Calculated properties

When chromium molybdenum oxide (CrMoO6) (space group Pm, monoclinic) is calculated with rVV10, the mean distance from the Cr site to its 5 nearest neighbours is 1.852 Å.